Within DFT-PBEsol, a (100) slab of TaNb$_{6}$ (#139) (4.9 Å slab) is found to have a work function Φ of 3.79 eV. A (100) slab of Ag$_{2}$HgGeTe$_{4}$ (#121) (6.3 Å slab) was studied in DFT-PBEsol, where its EA equals 4.27 eV.